Formula; Symmetry; Theory; Cell volume per atom [Å³/atom]
CePa2Pu3P6; C2/m; r²SCAN; 23.3